{"formula": "YRh2Zn3", "sg": "P6/mmm", "xc": "r2SCAN", "electrical resistivity at 300 K [uOhm cm]": 16.1}
{"formula": "La2PtPdP2", "sg": "P-6m2", "case": "+2% biaxial strain in the (0001) plane, other dimensions held", "xc": "r2SCAN", "average nearest-neighbor distance ⟨dNN⟩ [Å]": 2.741, "shortest Pt–neighbor distance in the first coordination shell [Å]": 2.502, "longest Pt bond length in the first coordination shell [Å]": 2.502}
{"formula": "Sn₃S₅Se", "sg": "P31m, No. 157", "case": "+1.5% equibiaxial strain in (0001), other strain components zero", "xc": "PET-OMAD-S+D3(BJ) (machine-learned potential)", "E(ε) − E(0) [meV/atom]": 4.762, "mean biaxial stress (tension positive) [GPa]": 2.290}
{"formula": "Rh₇Ti", "sg": "Fm3̄m, No. 225", "case": "(001) biaxial strain, ε = +2%", "xc": "r²SCAN+SOC", "atomic volume [A^3/atom]": 14.1}
{"formula": "CuAg", "sg": "Pm3̄m, No. 221", "xc": "r2SCAN", "remark": "without LO-TO splitting", "highest-frequency Γ mode without LO–TO splitting [1/cm]": 190}
{"formula": "Hf₂SSeTe₂", "sg": "P3m1, No. 156", "xc": "r²SCAN+D3(BJ)", "a [Å]": 3.820, "unit-cell edge length c [Å]": 25.78, "ρ [g/cc]": 7.375, "average nearest-neighbor distance ⟨dNN⟩ [Å]": 2.714}
{"formula": "AlInCl₆", "sg": "C2, No. 5", "case": "(001) biaxial strain, ε = +0.5%", "xc": "rVV10", "remark": "without LO-TO splitting", "highest-frequency Γ mode without LO–TO splitting [1/cm]": 346}
{"formula": "Al₂AuPt₂Ru", "sg": "P4̄m2, No. 115", "case": "lattice fixed to that of RuPt₂CuAl₂", "xc": "r2SCAN", "electrical resistivity at 300 K [uOhm cm]": 29.6}
{"formula": "W8AlC3", "sg": "P422", "xc": "r2SCAN", "remark": "doubtful: the cell and its end members may not have kept one structure", "alloy formation enthalpy from the I4/mcm parent compounds W₂Al and W₂C [meV/atom]": 76.98}
{"formula": "Pt₂TiS₃Se₃", "sg": "P3m1, No. 156", "xc": "r²SCAN+D3(BJ)", "electronic density of states near the Fermi level (within about 0.2 eV) [states/eV per atom]": 0.098}
{"formula": "Sr2Au3Ge", "sg": "R-3m", "case": "-0.75% biaxial strain in the (0001) plane", "xc": "r2SCAN", "lowest q = 0 optical phonon frequency ν_opt (minus sign if imaginary) [1/cm]": 34.03}
{"formula": "HgZn₃Se₄", "sg": "P4̄3m, No. 215", "xc": "r2SCAN", "alloy formation enthalpy from the F4̄3m parent compounds ZnSe and HgSe [meV/atom]": 15.93}